Calculated properties

When tetragonal Ag₃FeO₄ [I-42m] is calculated with r2SCAN, the mean Fe spin moment together with the spin it induces in its surroundings is 2.99 μ_B.
When tetragonal Ti₅Zn₄Ga [P4/mmm] is calculated with r2SCAN, the density of electronic states at εF is 0.46 per eV per atom.
We ran r2SCAN+rVV10 on CuAu-ordered GaSb₀.₅As₀.₅ and found that its compression modulus is 64 GPa.
We ran r2SCAN+rVV10 on PtAuBi4 [P21/c] and found that its heat of formation is -0.1 eV atom⁻¹.
When orthorhombic Sr₂MnAlTe₅ [Cmc2₁] is calculated with r2SCAN+rVV10, the closest Al–Te contact distance is 2.57 angstrom, the closest Mn–Te contact distance is 2.76 angstrom and the closest Sr–Te contact distance is 3.23 angstrom.
When tetragonal LaCo₂As₂ [I4/mmm] is calculated with r2SCAN, the La-5d N(EF) per eV per La atom is 0.44, the La-4f N(EF) per eV per La atom is 0.12, the Co-3d N(EF) per eV per Co atom is 0.61, the As-4s N(EF) per eV per As atom is 0.030 and the As-4p N(EF) per eV per As atom is 0.25.
We ran GW (G₀W₀@r2SCAN) on hexagonal sodium hydrogen phosphoramidate (NaPO₃NH₃) [P6₃] and found that its computed electronic band gap is 8.8 eV.
We ran r2SCAN on tetragonal Ti₄Pt₅Zn [P4/mmm] and found that its worst-axis ρ0λ is 20.3 ×10⁻¹⁶ Ω m².
When monoclinic Y₄CoSb [P2₁/m] is calculated with r2SCAN, the heat of formation is -0.5 eV atom⁻¹.
We ran r2SCAN+U on schafarzikite-type MnSb₂O₄ and found that its occupation n_3d per Mn atom is 5.2, its centroid of the occupied Mn 3d PDOS (E_VBM = 0) is -2.56 eV, its occupation n_5s per Sb atom is 1.5, its centroid of the occupied Sb 5s PDOS (E_VBM = 0) is -7.35 eV, its occupation n_5p per Sb atom is 1.6 and its centroid of the occupied Sb 5p PDOS (E_VBM = 0) is -4.59 eV.
When rhombohedral EuSn₂P₂ [R-3m] is calculated with r2SCAN+rVV10, the imaginary part of the interband dielectric function at 3 eV is 19 and the imaginary part of the interband dielectric function at 5 eV is 10.
When orthorhombic ScPt₂Si [Cmcm] is calculated with r2SCAN, the mean ε2 over 800–2500 nm (interband only, no Drude term) is 12.
We ran r2SCAN+rVV10 on orthorhombic CsCuS [Cmcm] and found that its formation energy relative to the convex hull is 0.0 meV atom⁻¹, its cohesive energy per atom is 3.55 eV atom⁻¹ and its volumetric mass density is 3.88 g/cm^3.
We ran r2SCAN+rVV10 on CaOsBr6 [C2/m] and found that its heat of formation is -0.9 eV atom⁻¹.
We ran r2SCAN on BaAu2GaGe [P4/nmm] and found that its Ba-5d N(EF) per eV per Ba atom is 0.53, its Au-5d N(EF) per eV per Au atom is 0.11, its Ga-4s N(EF) per eV per Ga atom is 0.071, its Ga-4p N(EF) per eV per Ga atom is 0.81, its Ge-4s N(EF) per eV per Ge atom is 0.065 and its Ge-4p N(EF) per eV per Ge atom is 0.43.
We ran HSE06 on monoclinic C₂₂H₁₈Br₄O₄ [C2/m] and found that its computed electronic band gap is 0.7 eV.
When monoclinic Cs₃La₂TbTe₆ [C2/m] is calculated with r2SCAN+rVV10, the a-axis hole effective mass is 0.53 m0, the hole effective mass along b is 0.54 m0 and the mh* (⊥ ab plane) is 3.0 m0.
We ran r2SCAN on orthorhombic LaVAs₃ [Pbcm] and found that its density of electronic states at εF is 0.36 per eV per atom.
We ran r2SCAN on Fe3Pd2 [P4/mmm] and found that its imaginary part of the interband dielectric function at 3 eV is 14 and its imaginary part of the interband dielectric function at 5 eV is 6.0.
When orthorhombic TiTa₂Rh₃ [Cmmm] is calculated with r2SCAN, the Ti-3d N(EF) per eV per Ti atom is 1.56, the Ta-5d N(EF) per eV per Ta atom is 0.79 and the Rh-4d N(EF) per eV per Rh atom is 0.37.
When trigonal ordered Rb₁.₅K₀.₅AuH₃ [P-3m1] is calculated with r2SCAN, the effective mass of electrons in the (001) plane is 1.0 m0 and the electron m* (∥ c) is 2.6 m0.
When tetragonal Zr₅NbRu₄ [P4/mmm] is calculated with r2SCAN, the Zr-4d N(EF) per eV per Zr atom is 0.36, the Nb-4d N(EF) per eV per Nb atom is 1.03 and the Ru-4d N(EF) per eV per Ru atom is 0.22.
We ran r2SCAN on monoclinic V₆Mo₃Ru [P2₁/m] and found that its heat of formation is -0.2 eV atom⁻¹.
When monoclinic Bi₂GeO₅ [C2/c] is calculated with r2SCAN shifted to the HSE06 gap, the E_onset (direct absorption, α = 1/μm) is 3.94 eV, the computed absorption onset relative to the band gap is 0.11 eV, the E_onset (direct absorption, α = 10/μm) is 4.31 eV, the absorption coefficient at 589 nm from direct transitions is 0.00 per μm and the maximum theoretical PV efficiency for a 0.5-micrometer-thick absorber (direct absorption only) is 0.1 %.
When SrNiCu [P-6m2] is calculated with r2SCAN, the absorption cross section per unit volume of a small sphere in water from 400 to 700 nm is 17 μm²/μm³ and the absorption cross section per unit volume of a small sphere in water from 700 to 1350 nm is 6.6 μm²/μm³.
When orthorhombic SrCaMgSbAs [Cmc2₁] is calculated with r2SCAN+rVV10, the electron effective mass me* along the a direction is 0.15 m0, the electron m* (∥ c) is 0.79 m0 and the electron effective mass along [010] is 1.0 m0.
We ran r2SCAN on orthorhombic Y₃InS₆ [Cmc2₁] and found that its occupation n_4d per Y atom is 1.7, its occupation n_5s per In atom is 0.9, its centroid of the occupied In 5s PDOS (E_VBM = 0) is -6.38 eV, its occupation n_5p per In atom is 1.5, its occupation n_3p per S atom is 4.8 and its centroid of the occupied S 3p PDOS (E_VBM = 0) is -1.98 eV.
When monoclinic Sr₂YWO₆ [P2₁/c] is calculated with r2SCAN+U, the occupation n_4d per Y atom is 1.3, the centroid of the occupied Y 4d PDOS (E_VBM = 0) is -4.71 eV, the occupation n_5d per W atom is 3.2, the centroid of the occupied W 5d PDOS (E_VBM = 0) is -5.41 eV, the occupation n_2p per O atom is 5.1 and the centroid of the occupied O 2p PDOS (E_VBM = 0) is -4.20 eV.
When monoclinic FrGa₃I₈ [C2/m] is calculated with r2SCAN+rVV10, the formation energy relative to the convex hull is 52 meV atom⁻¹, the volumetric mass density is 4.39 g/cm^3 and the SOC-corrected formation energy is -0.693 eV atom⁻¹.
We ran r2SCAN on tetragonal Mg₂Cu [I4/mcm] and found that its mean Mg Bader volume is 9.3 Å³ and its mean Cu Bader volume is 34.7 Å³.
We ran r2SCAN on tetragonal SrPd₂GaAs [P4/nmm] and found that its optical reflectivity R at 450 nm is 37 %, its optical reflectivity R at 550 nm is 55 %, its optical reflectivity R at 633 nm is 67 % and its optical reflectivity R at 650 nm is 68 %.
When SrZnO2 [Pna21] is calculated with r2SCAN, the hole mass parallel to the c-axis is 6.6 m0, the a-axis hole effective mass is 12 m0 and the hole effective mass along b is 14 m0.